| compound | space group | case | theory | calculated gap between the highest occupied and lowest unoccupied levels [eV] |
|---|---|---|---|---|
| trigonal InGa2Sb3 | #156 | arsenic-on-antimony substitution (next to 3 Ga and 1 In), 1-in-12 replacement | PBE | 0.000 |